DFT results

compound, system, method, remark, result
"OH-terminated m-HfO₂(-111) (terminal OH: 2.3 nm⁻², bridging OH: 2.3 nm⁻²)", "O atom (in C3H8AlO2; bonded to C and Al, and to Hf of the surface) of the adsorbed product of the step O-AlMe(OiPr)* + H2O → O-Al(OH)(OiPr)* + CH4 (earlier: AlMe2(OiPr) monomer binds at O-H and loses Me as CH4), adsorption density 0.76 nm⁻²", r2SCAN ΔSCF on r2SCAN+rVV10 geometries, "its lab check passed, but had no case like this; the product may have lower forms", "O 1s binding energy (referenced to the vacuum level of the adsorbate-free surface, calibrated to one measured line) 536.76 eV; O 1s binding energy shift relative to the substrate peak 1.56 eV; ΔBE_initial(O 1s) vs. substrate peak 0.54 eV; O 1s XPS shift due to final-state effects, measured from the substrate's own peak 1.02 eV"
(101) surface of α-cristobalite SiO₂ with a single-silanol density of 4.9 nm⁻², "O atom (in C5H15N2O3Sn; bonded to C and O) of the adsorbed product of the step O-SnMe(NMe2)2* + O3 → O-Sn(NMe2)2(OOOMe)* (earlier: SnMe(NMe2)3 binds at O-H and loses NMe2 as HNMe2), adsorption density 0.61 nm⁻²", PBEsol ΔSCF on r2SCAN+rVV10 geometries, "its lab check passed, but had no case like this; the product may have lower forms", "O 1s binding energy (referenced to the vacuum level of the adsorbate-free surface, calibrated to one measured line) 539.72 eV; O 1s binding energy shift relative to the substrate peak 1.77 eV"
hydroxylated α-Al₂O₃(0001) surface with 15.3 bridging OH groups per nm², "surface O atom (bonded to H and 2 Al, and to Al of the adsorbate; donating 2 H bonds to O; 0.1 Å above the adsorbate-free surface's top heavy atom) beside intact adsorbed Al(OMe)3, adsorption density 0.73 nm⁻²", HSE06 ΔSCF on r2SCAN+rVV10 geometries, "its lab check passed, but had no case like this", "O 1s binding energy (referenced to the vacuum level of the adsorbate-free surface, calibrated to one measured line) 536.75 eV; O 1s binding energy shift relative to the substrate peak 2.59 eV"
(-111)-oriented monoclinic ZrO₂ after surface hydroxylation (4.5 × 10¹⁴ OH/cm² in bridging sites), "surface O atom (bonded to 2 Zr, and to Hf of the adsorbate; 0.4 Å below the adsorbate-free surface's top heavy atom) beside the adsorbed product of the step O-H* + O-Hf(NEtMe)3* → (O)2Hf(NEtMe)2* + HNEtMe (earlier: Hf(NEtMe)4 binds at O-H and loses NEtMe as HNEtMe), adsorption density 0.75 nm⁻²", r2SCAN ΔSCF on r2SCAN+rVV10 geometries, "its lab check passed, but had no case like this; the product may have lower forms", "O 1s binding energy (referenced to the vacuum level of the adsorbate-free surface, calibrated to one measured line) 534.21 eV; O 1s binding energy shift relative to the substrate peak -0.45 eV; ΔBE_initial(O 1s) vs. substrate peak -0.52 eV; O 1s XPS shift due to final-state effects, measured from the substrate's own peak 0.07 eV"